Calculated properties

La-Cu-Ga compound LaCu2Ga3 (P6/mmm), Pb_Ga, 1 in 18 by DFT-PBEsol => density of states within about 0.4 eV of the Fermi level 0.340 states/eV per atom
Hf4Bi3Sb5 (Fmm2) by OFR2 (remark: doubtful) => density of states within about 0.4 eV of the Fermi level 0.348 states/eV per atom
Nb2RuB2 (P4/mnc), C substituting for B, 1 in 16 by r2SCAN+SOC => density of states within about 0.4 eV of the Fermi level 0.537 states/eV per atom
Pt-Ag-Ga compound PtAgGa2 (Pmc21) by optB86b-vdW (remark: doubtful) => density of states within about 0.4 eV of the Fermi level 0.265 states/eV per atom